Computed values

Task: estimate the RPBE result for an Y monomer on Ir(100) (remark: the same calculation in r2SCAN+rVV10 missed its lab check on metal adatoms).
Answer: energy of adsorption from the free atom (negative for stable adsorption) -6.743 eV

Task: estimate the r²SCAN+rVV10 result for a Re monomer on W(100) (remark: this method missed its lab check on metal adatoms; the program warned about an electronic state; the slab's magnetism may be an artefact).
Answer: energy of adsorption from the free atom (negative for stable adsorption) -7.667 eV

Q: What does r²SCAN+rVV10 give for a single Ge adatom on monolayer WSe2 (remark: not checked against measurements)?
A: The energy of adsorption from the free atom (negative for stable adsorption) is -1.102 eV.

Task: estimate the r²SCAN+rVV10 result for a single Pt adatom on clean TaC(100) (remark: this method missed its lab check on metal adatoms).
Answer: energy of adsorption from the free atom (negative for stable adsorption) -5.071 eV

Q: What does rev-vdW-DF2 give for a single O adatom on clean RuAl(110) (remark: not checked against measurements)?
A: The energy of adsorption from the free atom (negative for stable adsorption) is -6.251 eV.

Task: estimate the RPBE result for an isolated Ru adatom on Pt(111) covered with 0.25 ML of I (remark: the same calculation in r2SCAN+rVV10 missed its lab check on metal adatoms; the adatom is only metastable, as it can enter the surface; the adatom is metastable, as it's lower once it enters or rearranges the surface; functionals disagree on its spin; the added element's arrangement is assumed).
Answer: energy of adsorption from the free atom (negative for stable adsorption) -4.699 eV

Q: What does RPBE give for an Al monomer on Ag(100) (remark: the same calculation in r2SCAN+rVV10 missed its lab check on metal adatoms)?
A: The energy of adsorption from the free atom (negative for stable adsorption) is -2.638 eV.

Q: What does RPBE give for a Si monomer on Au(100) (remark: not checked against measurements)?
A: The energy of adsorption from the free atom (negative for stable adsorption) is -4.496 eV.

Q: What does GGA-PBEsol give for a single Ti adatom on Ti(0001) under 3% of biaxial tension (remark: the same calculation in r2SCAN+rVV10 missed its lab check on metal adatoms)?
A: The energy of adsorption from the free atom (negative for stable adsorption) is -4.919 eV.

Task: estimate the RPBE result for an isolated In adatom on the clean (001) surface of tetragonal β-Mo2N-type W2N (remark: the same calculation in r2SCAN+rVV10 missed its lab check on metal adatoms; the surface is metastable, as it has a lower form).
Answer: energy of adsorption from the free atom (negative for stable adsorption) -2.499 eV

Task: estimate the RPBE result for a S monomer on Nb(110) (remark: not checked against measurements).
Answer: energy of adsorption from the free atom (negative for stable adsorption) -6.040 eV

Task: estimate the RPBE result for a single W adatom on the Ta(110) surface alloy with 25 at.% Zn in the outermost layer (remark: the same calculation in r2SCAN+rVV10 missed its lab check on metal adatoms; the added element's arrangement is assumed).
Answer: energy of adsorption from the free atom (negative for stable adsorption) -5.832 eV

Q: What does RPBE give for a single Co adatom on the Al(111) surface alloy with 25 at.% Pd in the outermost layer (remark: the same calculation in r2SCAN+rVV10 missed its lab check on metal adatoms; the adatom is metastable, as it's lower once it enters or rearranges the surface; functionals disagree on its spin; the added element's arrangement is assumed)?
A: The energy of adsorption from the free atom (negative for stable adsorption) is -3.114 eV.

Task: estimate the GGA-PBEsol result for a Re monomer on Pd(111) (remark: the same calculation in r2SCAN+rVV10 missed its lab check on metal adatoms; functionals disagree on its spin).
Answer: energy of adsorption from the free atom (negative for stable adsorption) -4.988 eV

Task: estimate the GGA-PBEsol result for a single Na adatom on clean MgO(100) (remark: the same calculation in r2SCAN+rVV10 missed its lab check on metal adatoms).
Answer: energy of adsorption from the free atom (negative for stable adsorption) -0.348 eV

Task: estimate the HSE06+D3(BJ)//r²SCAN+rVV10 result for a single Ir adatom on monolayer WS2 under 3% of biaxial tension (remark: the same calculation in r2SCAN+rVV10 missed its lab check on metal adatoms).
Answer: energy of adsorption from the free atom (negative for stable adsorption) -2.894 eV